Simulation summary

According to r²SCAN, Sr2Pd(OH)8 (P21/c) has a mean Bader charge (Sr) of 1.67 e, a mean Bader charge (Pd) of 1.54 e, a mean Bader charge (O) of -1.19 e and a mean Bader charge (H) of 0.58 e. At the r2SCAN+U level, ScCrF6 (Fm-3m) shows a mean Bader charge (Sc) of 2.29 e, a mean Bader charge (Cr) of 2.12 e and a mean Bader charge (F) of -0.74 e. According to r2SCAN+U+rVV10, KLiMoCl6 (Cc, #9) has a mean Bader charge (K) of 0.88 e, a mean Bader charge (Li) of 0.91 e, a mean Bader charge (Mo) of 2.03 e and a mean Bader charge (Cl) of -0.64 e. At the r2SCAN+U level, VO2 (Imm2, #44) shows a mean Bader charge (V) of 2.19 e and a mean Bader charge (O) of -1.09 e. According to r2SCAN+rVV10, C4H13NO6P2Zn (P-1, #2) has a mean Bader charge (N) of -1.19 e, a mean Bader charge (H) of 0.22 e, a mean Bader charge (Zn) of 1.39 e, a mean Bader charge (C) of -0.33 e, a mean Bader charge (P) of 3.66 e and a mean Bader charge (O) of -1.51 e. At the r2SCAN+rVV10 level, C4H11NO2S (Pmn21) shows a mean Bader charge (C) of -0.04 e, a mean Bader charge (H) of 0.12 e, a mean Bader charge (O) of -1.40 e, a mean Bader charge (N) of -1.46 e and a mean Bader charge (S) of 3.11 e. According to r²SCAN, HfZr14Nb (Amm2, #38) has a mean Bader charge (Hf) of -0.21 e, a mean Bader charge (Zr) of 0.12 e and a mean Bader charge (Nb) of -1.44 e. At the r²SCAN level, Li3Tl (Fm-3m, #225) shows a mean Bader charge (Li) of 0.84 e and a mean Bader charge (Tl) of -2.53 e. According to r²SCAN, Ba2BiV2O7(PO4) (P21/c, #14) has a mean Bader charge (Ba) of 1.68 e, a mean Bader charge (Bi) of 2.12 e, a mean Bader charge (V) of 2.23 e, a mean Bader charge (P) of 3.83 e and a mean Bader charge (O) of -1.25 e. According to r²SCAN, MgPt6Al5 (C2/m, #12) has a mean Bader charge (Mg) of 1.64 e, a mean Bader charge (Pt) of -2.03 e and a mean Bader charge (Al) of 2.11 e. At the r²SCAN level, Ti5Ir6Zn (Immm, #71) shows a mean Bader charge (Ti) of 1.57 e, a mean Bader charge (Ir) of -1.38 e and a mean Bader charge (Zn) of 0.44 e. At the r²SCAN level, AgAuZn3 (Cmcm, #63) shows a mean Bader charge (Ag) of -0.04 e, a mean Bader charge (Au) of -0.78 e and a mean Bader charge (Zn) of 0.28 e. According to r²SCAN, CaRh2Zn2 (P4/mbm, #127) has a mean Bader charge (Ca) of 1.29 e, a mean Bader charge (Rh) of -0.85 e and a mean Bader charge (Zn) of 0.20 e. At the r²SCAN level, K3(CO3)2 (Pnnm) shows a mean Bader charge (K) of 0.88 e, a mean Bader charge (C) of 2.38 e and a mean Bader charge (O) of -1.24 e. According to r²SCAN, Co6Sn4B (P63/mmc, #194) has a mean Bader charge (Co) of -0.20 e, a mean Bader charge (Sn) of 0.39 e and a mean Bader charge (B) of -0.35 e. According to r²SCAN, YTaCo4B4 (P4/mmm, #123) has a mean Bader charge (Y) of 1.75 e, a mean Bader charge (Ta) of 1.71 e, a mean Bader charge (Co) of -0.23 e and a mean Bader charge (B) of -0.63 e. According to r²SCAN, La5CoGa2 (Pbam) has a mean Bader charge (La) of 1.01 e, a mean Bader charge (Co) of -1.72 e and a mean Bader charge (Ga) of -1.66 e. At the r2SCAN+rVV10 level, Na2HgSnTe4 (C2, #5) shows a mean Bader charge (Na) of 0.84 e, a mean Bader charge (Hg) of 0.18 e, a mean Bader charge (Sn) of 0.85 e and a mean Bader charge (Te) of -0.68 e. At the r2SCAN+U level, Y2Mo2O7 (I41/a, #88) shows a mean Bader charge (Y) of 2.28 e, a mean Bader charge (Mo) of 2.37 e and a mean Bader charge (O) of -1.33 e. According to r²SCAN, Pd4Ge (P-1, #2) has a mean Bader charge (Pd) of -0.14 e and a mean Bader charge (Ge) of 0.58 e. At the r²SCAN level, CrRhIr3 (Cm, #8) shows a mean Bader charge (Cr) of 1.02 e, a mean Bader charge (Rh) of -0.07 e and a mean Bader charge (Ir) of -0.32 e. At the r²SCAN level, CrNi7 (P-6m2) shows a mean Bader charge (Cr) of 0.80 e and a mean Bader charge (Ni) of -0.11 e. According to r²SCAN, Ag3Zn2 (C2/c, #15) has a mean Bader charge (Ag) of -0.18 e and a mean Bader charge (Zn) of 0.27 e. According to r²SCAN, SrIrO3 (P-1) has a mean Bader charge (Sr) of 1.64 e, a mean Bader charge (Ir) of 1.70 e and a mean Bader charge (O) of -1.11 e.